r²SCAN predicts that N at the Σ5 symmetric tilt grain boundary on the (210) plane with [001] tilt axis in fcc Rh (most stable interstitial segregation site, A = 0.81 nm² per solute atom) (remark: this method missed its lab check) has an energy of the segregated solute minus that of the solute on an interstitial site in bulk Rh of -1.19 eV.